Calculated properties

DD-r²SCAN + one-dimensional multiphonon theory with HSE06 coupling predicts that the complex formed by carbon-site oxygen and the carbon vacancy in 4H-carborundum (on a hexagonal C lattice site and a quasi-cubic C lattice site, respectively, total spin moment 0 μB in the +2 charge state and 1 μB in the +1 charge state) (remark: such values missed their lab check badly, and real capture can be far faster) has a direct multiphonon capture cross-section at 300 K (hole capture at charge +1) of 5.8e-20 cm².

DD-r²SCAN + one-dimensional multiphonon theory with HSE06 coupling predicts that oxygen-site fluorine in wurtzite beryllium monoxide (total spin moment of 1 μB in the -2 charge state and 0 μB in the -3 charge state, with a metastable structure in the -3 charge state) (remark: one charge is never the lowest (negative U); the repulsion is overstated; such values missed their lab check badly, and real capture can be far faster) has a direct multiphonon capture cross-section at 300 K (electron capture at charge -2) of 1.4e-21 cm².

HSE06 + one-dimensional multiphonon theory predicts that the complex formed by silicon-site magnesium and silicon-site phosphorus in low quartz (silicon(IV) oxide) (spin magnetic moments of 1 and 0 μB in charge states 0 and -1, respectively) (remark: other routes probably dominate; such values missed their lab check badly, and real capture can be far faster) has a direct multiphonon capture cross-section at 300 K (hole capture at charge -1) of 3.8e-18 cm², a direct multiphonon capture cross-section at 150 K (hole capture at charge -1) of 5.6e-18 cm², a direct multiphonon capture cross-section at 450 K (hole capture at charge -1) of 4.1e-18 cm², a direct multiphonon capture coefficient at 300 K (hole capture at charge -1) of 2.1e-11 cm³/s and an activation energy of the capture cross-section near 300 K (hole capture at charge -1) of 0.00 eV.

r²SCAN + one-dimensional multiphonon theory with HSE06 coupling predicts that gallium-site palladium in zincblende gallium monophosphide (F4̄3m, cubic) (spin magnetic moments of 2 and 1 μB in charge states -1 and -2, respectively) (remark: the spin is unsure; from an extrapolated curve; other routes probably dominate; such values missed their lab check badly, and real capture can be far faster) has a direct multiphonon capture cross-section at 300 K (electron capture at charge -1) of 1.1e-22 cm².

r²SCAN + one-dimensional multiphonon theory with HSE06 coupling gives the complex formed by oxygen-site fluorine and the zinc vacancy in wurtzite zinc monoxide (spin magnetic moments of 1 and 0 μB in charge states 0 and -1, respectively) (remark: such values missed their lab check badly, and real capture can be far faster) a direct multiphonon capture cross-section at 300 K (electron capture at charge 0) of 2.6e-20 cm².

r²SCAN + one-dimensional multiphonon theory with HSE06 coupling predicts that indium-site iridium in bixbyite diindium trioxide (Ia3̄, cubic) (In site type: 6 × O at mean 2.18 Å, spin polarization 1 μB at q = +1 and 0 μB at q = 0) (remark: the carrier changes its orbital on the way; the host also self-traps holes; from an extrapolated curve; other routes probably dominate; such values missed their lab check badly, and real capture can be far faster) has a direct multiphonon capture cross-section at 300 K (hole capture at charge 0) of 1.6e-19 cm².

HISS + one-dimensional multiphonon theory with HSE06 coupling gives the complex formed by silicon-site aluminum and the nitrogen vacancy in beta-trisilicon tetranitride (N site type: 3 × Si at mean 1.74 Å, spin polarization 1 μB at q = -1 and 0 μB at q = -2) (remark: the pair isn't bound at some charges; other routes probably dominate; such values missed their lab check badly, and real capture can be far faster) a direct multiphonon capture cross-section at 300 K (electron capture at charge -1) of 1.2e-22 cm².

HISS + one-dimensional multiphonon theory with HSE06 coupling predicts that the complex formed by oxygen-site nitrogen and oxygen-site nitrogen in baddeleyite-type hafnium(IV) oxide (O sites with 3 Hf ligands, mean bond length 2.08 Å, and 3 Hf ligands, mean bond length 2.08 Å, net spin moment 1 μB when the charge is +3 and 2 μB when it is +2, metastable geometry at charge +3) (remark: it has rearranged away from the named sites; the spin is unsure; the host also self-traps holes; the repulsion is overstated; such values missed their lab check badly, and real capture can be far faster) has a direct multiphonon capture cross-section at 300 K (hole capture at charge +2) of 1.9e-21 cm².

HSE06 + one-dimensional multiphonon theory predicts that Sb on Ga's site in zinc-blende GaAs (F-43m) (net spin 0 μB at charge +2 and 1 μB at charge +1) (remark: other routes probably dominate; such values missed their lab check badly, and real capture can be far faster) has a direct multiphonon capture cross-section at 300 K (hole capture at charge +1) of 7e-24 cm², a direct multiphonon capture cross-section at 450 K (hole capture at charge +1) of 4.4e-22 cm², a direct multiphonon capture coefficient at 300 K (hole capture at charge +1) of 1.1e-16 cm³/s and an activation energy of the capture cross-section near 300 K (hole capture at charge +1) of 0.27 eV.

r²SCAN + one-dimensional multiphonon theory with HSE06 coupling predicts that titanium-site magnesium in anatase titanium(IV) oxide (spin magnetic moments of 1 and 0 μB in charge states +1 and 0, respectively) (remark: the same atoms are lower as another defect; the host also self-traps holes; from an extrapolated curve; such values missed their lab check badly, and real capture can be far faster) has a direct multiphonon capture cross-section at 300 K (hole capture at charge 0) of 2.9e-17 cm².

HISS + one-dimensional multiphonon theory with HSE06 coupling predicts that C on N's site next to a vacancy of Al in wurtzite AlN (P63mc) (net spin 1 μB at charge +3 and 0 μB at charge +2) (remark: it has rearranged away from the named sites; the same atoms are lower as another defect; an unsure charge correction; the carrier changes its orbital on the way; from an extrapolated curve; the repulsion is overstated; such values missed their lab check badly, and real capture can be far faster) has a direct multiphonon capture cross-section at 300 K (hole capture at charge +2) of 5.2e-21 cm².

HISS + one-dimensional multiphonon theory with HSE06 coupling predicts that the complex formed by the indium vacancy and interstitial hydrogen in InGaZnO₄ (indium gallium zinc oxide) (P2/m, monoclinic) (cations ordered, In site, first shell of 6 O with mean distance 2.19 Å, m_tot = 1 μB at q = -1 and 0 μB at q = -2) (remark: such values missed their lab check badly, and real capture can be far faster) has a direct multiphonon capture cross-section at 300 K (electron capture at charge -1) of 6.6e-19 cm².

HSE06 + one-dimensional multiphonon theory predicts that the complex formed by a substitutional boron impurity and a substitutional platinum impurity in diamond cubic elemental silicon (Fd3̄m, cubic) (spin magnetic moments of 0 and 1 μB in charge states +1 and 0, respectively) (remark: from an extrapolated curve; other routes probably dominate; such values missed their lab check badly, and real capture can be far faster) has a direct multiphonon capture cross-section at 300 K (hole capture at charge 0) of 5.4e-16 cm², a direct multiphonon capture cross-section at 150 K (hole capture at charge 0) of 1.1e-16 cm², a direct multiphonon capture cross-section at 450 K (hole capture at charge 0) of 1.4e-15 cm², a direct multiphonon capture coefficient at 300 K (hole capture at charge 0) of 8.3e-09 cm³/s and an activation energy of the capture cross-section near 300 K (hole capture at charge 0) of 0.06 eV.

r²SCAN + one-dimensional multiphonon theory with HSE06 coupling gives yttrium-site cobalt in cubic yttrium sesquioxide (Ia3̄, cubic) (at the Y site with 6 O neighbors (average distance 2.28 Å), spin moment 3 μB in the +1 charge state and 4 μB in the 0 charge state, with the +1 charge state in a metastable structure) (remark: the same atoms are lower as another defect; the host also self-traps holes; from an extrapolated curve; near or past the s-wave limit, so it only shows fast capture; such values missed their lab check badly, and real capture can be far faster) a direct multiphonon capture cross-section at 300 K (hole capture at charge 0) of 9.9e-15 cm².

HISS + one-dimensional multiphonon theory with HSE06 coupling predicts that aluminum-site platinum in alpha-aluminum(III) oxide (spin magnetic moments of 0 and 1 μB in charge states +1 and 0, respectively) (remark: from an extrapolated curve; other routes probably dominate; such values missed their lab check badly, and real capture can be far faster) has a direct multiphonon capture cross-section at 300 K (electron capture at charge +1) of 2.2e-22 cm².

r²SCAN + one-dimensional multiphonon theory with HSE06 coupling predicts that zirconium-site lanthanum in monoclinic zirconium(IV) oxide (P2₁/c, monoclinic) (spin magnetic moments of 1 and 0 μB in charge states 0 and -1, respectively) (remark: the same atoms are lower as another defect; the host also self-traps holes; from an extrapolated curve; such values missed their lab check badly, and real capture can be far faster) has a direct multiphonon capture cross-section at 300 K (hole capture at charge -1) of 1.3e-15 cm².